Compound  Space group  Case  Method  Remark  Result
divanadium nitride  P-31m, no. 162  Pt diffusion via vacancies, substituting for V, as a complex with a vacant V site  DFT (r2SCAN)  -  Bader charge of Pt (at the transition state) -0.74 e; magnetic moment of Pt (at the transition state) 0.01 μB; relaxation volume (at the transition state) 4.2 Å³; shortest Pt-N distance (at the transition state) 2.12 Å; shortest Pt-V distance (at the transition state) 2.60 Å
bare Pt(111)  -  surface Pt atom (bonded to 9 Pt, and to N of the adsorbate; 0.2 Å above the adsorbate-free surface's top heavy atom) beside reacted NF3 (split into FN (on Pt) and 2 × F (on Pt)), coverage 0.94 per nm²  r2SCAN on r2SCAN+rVV10 geometries  other products may be lower  Bader charge of Pt (ground state) 0.30 e; Bader charge of Pt (with the core hole, counting its charge) 0.28 e
titanium silicon carbide  P63/mmc, no. 194  Pt_{Ti} center, lowest-energy inequivalent site  DFT (r2SCAN)  -  Bader charge of Pt -0.57 e; magnetic moment of Pt 0 μB; relaxation volume -1.0 Å³; shortest Pt-C distance 2.26 Å; shortest Pt-Si distance 2.52 Å
interstitial Pt in a-SiCN:H with 39 at.% H  -  net charge -1, mean of per-cell minimum-energy sites  DFT (r2SCAN)  the glass is a bond-switching model  Bader charge of Pt -1.00 e; net spin moment 1 μB
tantalum nitride  P-62m, no. 189  Pt_{Ta} center, lowest-energy inequivalent site  DFT (r2SCAN)  -  Bader charge of Pt -0.34 e; magnetic moment of Pt 0 μB; relaxation volume 2.6 Å³; shortest Pt-N distance 2.00 Å